First-principles data

Ba2K2OTe2 (I4/mmm) by HSE06 => calculated smallest direct band-gap energy E_g,dir 3.32 eV, density 4.08 g/cm3, energy above the convex hull of competing phases 57 meV/atom
copper(II) metavanadate (CuV2O6) (Cmmm) by r2SCAN => volume 22.6 Å^3/atom
CaEu4F10 (Immm) by r2SCAN => volume 15.7 Å^3/atom
MgS4 (C2) by G0W0 from r²SCAN => min. E_g^dir (G0W0, r2SCAN start) 4.07 eV, G₀W₀/r²SCAN gap difference E_g(direct) − E_g(fundamental) 0.43 eV
Co2O(PO4) (Imma) by r²SCAN+U => volume 11.0 Å^3/atom
MnPdRhSb (F-43m) by r2SCAN => density 10.04 g/cm3, energy above the convex hull of competing phases 118 meV/atom, cohesive energy 4.24 eV/atom, DOS at the Fermi level 0.54 per eV per atom
Na2LiAl3P4 (P-4m2) by HSE06 => calculated energy gap 0.17 eV
Ac3AsRb2S4 (P63/mmc) by r²SCAN+rVV10 => volume 32.7 Å^3/atom